[r2SCAN] a-InGaZnO (In:Ga:Zn = 2:1:2), In atom (bonded to 6 O at 2.09 to 2.31 Å), defect-free, quenched sample 1 (remark: such values missed their lab check, which had only other elements; a learned potential made the glass): ¹¹⁵In quadrupole coupling C_Q (eQV_zz/h) = 170 MHz, quadrupole asymmetry parameter η = 0.33
[r2SCAN] amorphous indium-gallium oxide (1:2 In:Ga), In atom (bonded to 5 O; 2.75 Å from the defect) at interstitial H (charge -1; as H on metal; nearest metals Ga at 1.5 Å, Ga at 2.1 Å, In at 2.8 Å, Ga at 2.8 Å and In at 2.9 Å) (remark: such values missed their lab check, which had only other elements; a learned potential made the glass; usually not the lowest form at this charge): ¹¹⁵In quadrupole coupling C_Q (eQV_zz/h) = -135 MHz, quadrupole asymmetry parameter η = 0.70